Calculated properties

Formula, Space group, Case, Theory, Result
SrAl2HfO6, P4/mmm, -, HSE06, calculated band gap 3.61 eV
Al2NP, P3m1, "+2.4% uniaxial strain along [1-100], other dimensions held", PBE, mean distance to the nearest neighbour 2.044 Å; shortest distance from P to its first shell of neighbours 2.273 Å; longest distance from P to its first shell of neighbours 2.384 Å